DFT-LDA gives Cu4ZnCdSn2S8 in C2, No. 5 (remark: doubtful: it includes the strain energy of another functional's geometry) a Cu2ZnSnS4–Cu2CdSnS4 mixing energy (I-4 endmembers as reference) of 4.120 meV/atom.